Simulation summary

Sc2O2S (P63/mmc) | r²SCAN for the defects, against the other code's G0W0 band edges | p-type Fermi-level pinning energy relative to the G₀W₀ valence band maximum: 0.56 eV | depth of the n-type pinning level below the G₀W₀ quasiparticle CBM: -0.36 eV
ilmenite-type MgGeO3 | r²SCAN for the defects, against the other code's G0W0 band edges | p-type Fermi-level pinning energy relative to the G₀W₀ valence band maximum: 2.78 eV | depth of the n-type pinning level below the G₀W₀ quasiparticle CBM: 1.44 eV